Compound	Space group	Theory	Result
scandium tungsten nitride ScWN3	P2_1/m	r2SCAN meta-GGA	effective hole mass along a direction tilted 4° from the normal to the b–c plane 0.35 m_e; m*_h,b 1.1 m_e; hole effective mass at 4° from the c axis 6.0 m_e
sodium yttrium plutonium chloride NaYPuCl6	P-31c	r2SCAN+U	distance to the convex hull 21 meV per atom; ρ_calc 3.65 g/cm^3
intermetallic Ba2Zn3	Cmcm	r2SCAN meta-GGA	partial DOS of Ba 5d states at E_F per eV and Ba atom 1.15; partial DOS of Zn 3d states at E_F per eV and Zn atom 0.005
SnTlAsSe3	P2_1/m	r2SCAN+rVV10	As NQCC (absolute value) 13.8 MHz; highest As NQR frequency 7.54 MHz